DFT results

At the PBEsol + non-self-consistent spin-orbit coupling on rescaled r2SCAN geometries level, an isolated 0.72 nm thick (010) slab of PtSi (space group No. 62) (4-atomic-layer-thick film) shows a Fermi-level DOS per atom of 0.412 states/(eV atom).

At the RPBE on rescaled r2SCAN geometries level, a free-standing 0.63 nm thick (110) film of RhAl (space group Pm-3m) (3 atomic layers) shows a Fermi-level DOS per atom of 0.513 states/(eV atom).